At the DFT-PBEsol level, SrPdCuGe2 (I-4m2, tetragonal) (under 4 GPa pressure) shows a softest optical mode frequency at q = 0 (negative if unstable) of 50.65 cm-1.